Simulation summary

Within HISS, an O vacancy close to the o-HfO₂(100)/a-Al₂O₃ heterointerface (0.1 Å from interface 2 in a-Al₂O₃, coordinated by 2 Al and 2 Hf) (remark: one site in one model; a metastable level in HSE06; a lower structure may be missing; the same calculation in HSE06 missed its lab check) is found to have an ε(+2/+1) − E_VBM (orthorhombic HfO₂) of 5.13 eV.